DFT results

formula  symmetry  theory  remark  formation energy [eV atom⁻¹]
orthorhombic AuGaSSe  Pmm2  PBE+D3(BJ)  -  -0.08
orthorhombic AlPSe4  I222  r2SCAN  doubtful: it includes the strain energy of another functional's geometry  -0.48
orthorhombic intermetallic ScZrVMn  Pmmm  PBE  not the ground state  0.14
GaB12C2  R-3m  LDA  doubtful: it includes the strain energy of another functional's geometry  0.02